First-principles data

formula	symmetry	method	result
AgCrIrO6	P-31c	r2SCAN meta-GGA	V_zz(Ir) 3.65 ×10²¹ V/m²; asymmetry parameter of the electric field gradient at Ir 0.78; abs(C_Q) for Ir 72.1 MHz; highest zero-field quadrupole resonance frequency of the Ir nuclei 39.5 MHz
Rh3PdPt4	No. 139	r²SCAN + SOC	BH_max limit 45 kJ/m³